Within HSE06, ordered Ga0.5Al0.5Sb in I-42d is found to have a computed band-gap energy of 1.43 eV. ThPa3NbV4Si3O28 in P1 was studied in HSE06, where its computed band-gap energy equals 4.18 eV. Within G0W0 with spin-orbit coupling, InGaAs2 in I-42d is found to have a computed band-gap energy of 0.64 eV. In the lab, Ga0.5In0.5As (alloy, F-43m) shows a band gap of 0.72 eV (polycrystal, 300 K, direct, n = 5e16 to 2.5e18 cm-3, photoconductivity). the aluminum chromium oxide AlCrO3 in R3c was studied in HSE06, where its computed band-gap energy equals 4.78 eV. Within r2SCANh, the tantalum cobalt silicide TaCoSi in F-43m is found to have a computed band-gap energy of 1.95 eV. Zr2As2O9 in Cmcm was studied in DD-r2SCANH with spin-orbit coupling, where its computed band-gap energy equals 5.80 eV. Ba2AgAsSe in P63/mmc was studied in r2SCAN+rVV10, where its computed band-gap energy equals 0.76 eV. the magnesium zinc fluoride Mg2ZnF6 in P42/mnm was studied in HSE06, where its computed band-gap energy equals 8.03 eV.